## Sr2Fe(CN)2 in #72
DFT-r2SCAN results
Fe 3d orbital occupancy per atom: 6.9
barycentre of the filled part of the Fe 3d band referenced to the valence band edge Ev: -1.72 eV
C 2p orbital occupancy per atom: 2.9
barycentre of the filled part of the C 2p band referenced to the valence band edge Ev: -5.22 eV
N 2p orbital occupancy per atom: 4.2
barycentre of the filled part of the N 2p band referenced to the valence band edge Ev: -4.48 eV

## intermetallic Ba2Pt3AgBi4 in #115
r²SCAN+rVV10 results
Bi 6s orbital occupancy per atom: 1.8
bismuth 6s band centre (filled states only, Fermi level at zero): -11.17 eV
Bi 6p orbital occupancy per atom: 3.6
bismuth 6p band centre (filled states only, Fermi level at zero): -3.17 eV

## La2ScCrS6 in P21/c
DFT-r2SCAN results
La 5d orbital occupancy per atom: 1.7
La 4f orbital occupancy per atom: 0.2
barycentre of the filled part of the La 4f band referenced to the valence band edge Ev: -1.57 eV
Sc 3d orbital occupancy per atom: 1.6
Cr 3d orbital occupancy per atom: 4.7
barycentre of the filled part of the Cr 3d band referenced to the valence band edge Ev: -2.11 eV

## CsCr3F9 in P6/mmm
r²SCAN+U results
Cs 5p orbital occupancy per atom: 6.0
cesium 5p band centre (filled states only, Fermi level at zero): -9.54 eV
Cr 3d orbital occupancy per atom: 4.0
chromium 3d band centre (filled states only, Fermi level at zero): -4.31 eV
F 2p orbital occupancy per atom: 5.7
fluorine 2p band centre (filled states only, Fermi level at zero): -6.93 eV

## barium aluminum germanide Ba3Al2Ge4 in #12
DFT-r2SCAN results
Ge 4p orbital occupancy per atom: 3.5
germanium 4p band centre (filled states only, Fermi level at zero): -1.89 eV

## magnesium tin telluride Mg3SnTe4 in #13
r²SCAN+rVV10 results
Sn 5s orbital occupancy per atom: 1.9
barycentre of the filled part of the Sn 5s band referenced to the valence band edge Ev: -5.95 eV
Sn 5p orbital occupancy per atom: 1.9
Te 5s orbital occupancy per atom: 1.8
barycentre of the filled part of the Te 5s band referenced to the valence band edge Ev: -11.27 eV
Te 5p orbital occupancy per atom: 5.1

## Rb3IrO6 in P4/mnc
DFT-r2SCAN results
Rb 4p orbital occupancy per atom: 6.0
barycentre of the filled part of the Rb 4p band referenced to the valence band edge Ev: -9.02 eV
Ir 5d orbital occupancy per atom: 5.5
barycentre of the filled part of the Ir 5d band referenced to the valence band edge Ev: -5.88 eV
O 2p orbital occupancy per atom: 4.8
barycentre of the filled part of the O 2p band referenced to the valence band edge Ev: -1.77 eV

## hafnium zirconium cobalt silicide Hf2ZrCo2Si3 in #63
DFT-r2SCAN results
Si 3p orbital occupancy per atom: 3.0
silicon 3p band centre (filled states only, Fermi level at zero): -3.61 eV

## intermetallic TaNi8Rh6 in #2
DFT-r2SCAN results
Ta 5d orbital occupancy per atom: 3.9
tantalum 5d band centre (filled states only, Fermi level at zero): -3.58 eV
Ni 3d orbital occupancy per atom: 8.7
nickel 3d band centre (filled states only, Fermi level at zero): -2.14 eV
Rh 4d orbital occupancy per atom: 8.3
rhodium 4d band centre (filled states only, Fermi level at zero): -3.08 eV

## yttrium zinc telluride Y2ZnTe in #166
r²SCAN+rVV10 results
Y 4d orbital occupancy per atom: 2.3
yttrium 4d band centre (filled states only, Fermi level at zero): -1.93 eV
Zn 3d orbital occupancy per atom: 9.9
zinc 3d band centre (filled states only, Fermi level at zero): -7.10 eV
Te 5s orbital occupancy per atom: 1.6
tellurium 5s band centre (filled states only, Fermi level at zero): -12.18 eV

## lanthanum yttrium oxide LaY15O24 in #5
DFT-r2SCAN results
La 5d orbital occupancy per atom: 1.2
barycentre of the filled part of the La 5d band referenced to the valence band edge Ev: -1.90 eV
La 4f orbital occupancy per atom: 0.2
barycentre of the filled part of the La 4f band referenced to the valence band edge Ev: -0.94 eV
Y 4d orbital occupancy per atom: 1.2
barycentre of the filled part of the Y 4d band referenced to the valence band edge Ev: -1.90 eV

## titanium telluride Ti13Te24 in #2
r²SCAN+rVV10 results
Ti 3d orbital occupancy per atom: 2.8
titanium 3d band centre (filled states only, Fermi level at zero): -2.37 eV
Te 5s orbital occupancy per atom: 1.8
tellurium 5s band centre (filled states only, Fermi level at zero): -11.38 eV
Te 5p orbital occupancy per atom: 4.4
tellurium 5p band centre (filled states only, Fermi level at zero): -3.02 eV

## intermetallic Pd2PtSn in #123
DFT-r2SCAN results
Pd 4d orbital occupancy per atom: 9.3
palladium 4d band centre (filled states only, Fermi level at zero): -2.88 eV
Pt 5d orbital occupancy per atom: 9.1
platinum 5d band centre (filled states only, Fermi level at zero): -3.07 eV
Sn 5s orbital occupancy per atom: 1.4
tin 5s band centre (filled states only, Fermi level at zero): -7.69 eV

## intermetallic SrAu3Al4 in #123
DFT-r2SCAN results
Au 5d orbital occupancy per atom: 9.6
gold 5d band centre (filled states only, Fermi level at zero): -5.62 eV
Al 3p orbital occupancy per atom: 2.3
aluminum 3p band centre (filled states only, Fermi level at zero): -3.63 eV

## intermetallic La5Zn5Ga2 in #12
DFT-r2SCAN results
Ga 4s orbital occupancy per atom: 1.3
gallium 4s band centre (filled states only, Fermi level at zero): -6.13 eV
Ga 4p orbital occupancy per atom: 2.7
gallium 4p band centre (filled states only, Fermi level at zero): -1.73 eV

## intermetallic HfZrCu4Al2 in #187
DFT-r2SCAN results
Hf 5d orbital occupancy per atom: 3.3
hafnium 5d band centre (filled states only, Fermi level at zero): -2.61 eV
Zr 4d orbital occupancy per atom: 3.3
zirconium 4d band centre (filled states only, Fermi level at zero): -2.38 eV
Cu 3d orbital occupancy per atom: 9.6
copper 3d band centre (filled states only, Fermi level at zero): -3.80 eV